Formula	System	Theory	Remark	On-site force constant of Ru (in any direction) [eV/Å²]
zinc-blende aluminum arsenide	Ru-for-Al substitution, charge +1	r²SCAN	-	16.1
zinc-blende indium(III) phosphide	Ru-for-In substitution, charge +1	HSE06	from a small supercell, whose images affect the defect strongly	17.2